water-solvated [WO(C3H4O3)(OH)2(H2O)] complex, distorted octahedral, singlet, ligand bound by 1 alcohol O and 1 carboxyl O; ligand, in any protonation state: L-lactate by ωB97M-V/SMD//B3LYP-D4 with no outer waters -> Wiberg bond order from W to the ligand's alcohol O 0.83, Wiberg bond index (WBI) for W–O(carboxyl) 0.51, W–O(oxo) WBI 1.80, minimum tungsten–hydroxide Wiberg bond index 0.89, highest WBI among the W–OH bonds 0.91, WBI(W–OH₂) 0.19
aqueous species WO2(C4H3O6)(OH)(H2O)²⁻, distorted octahedral, singlet, ligand bound by 1 alcohol O and 1 carboxyl O, protonated at alcohol O; ligand, in any protonation state: L-tartrate by ωB97M-V/SMD//B3LYP-D4 with no outer waters -> Wiberg bond order from W to the ligand's alcohol O 0.71, Wiberg bond index (WBI) for W–O(carboxyl) 0.34, lowest W–oxo Wiberg bond index 1.57, largest Wiberg index of the W–oxido bonds 1.63, Wiberg index for the tungsten–hydroxide bond 0.76, WBI(W–OH₂) 0.18